Compound	Space group	System	Functional	Calculated maximum gap around the Fermi energy [eV]	Calculated highest occupied to lowest unoccupied eigenvalue gap [eV]
YInAl6N8	Pm	Sn atom occupying an Al lattice site (site 2 of 6), 1-in-12 replacement	HSE06 hybrid DFT	2.223	0.000
Cd5HgSe3Te3	P3m1	neutral vacancy on the Te sublattice (site 3 of 3), periodic cell with 36 atoms	HSEsol	0.694	0.694